DFT results

- Lu<sub>2</sub>O<sub>3</sub>, thin (0001)-oriented layer, about 12 Å thick, with S for the outermost O: DFT (PBE) (remark: doubtful) ionization energy 7.22 eV
- hexagonal-diamond Ge(10-11) slab, 17.1 Å film, hydrogen-capped: MS2 ionization energy 4.51 eV
- wurtzite AlN(10-10) slab (P6<sub>3</sub>mc), 5.4 Å film: PBE0@PBE ionization energy 6.95 eV; vs measured: AlN (P63mc): ionisation energy = 9.5 eV (air-exposed epitaxial film, unchanged after sputter and anneal, synchrotron ARUPS)
- MgCd2SeTe2 (Cm), (010) surface, 9.0 Å film: DFT (PBE) ionization energy 5.63 eV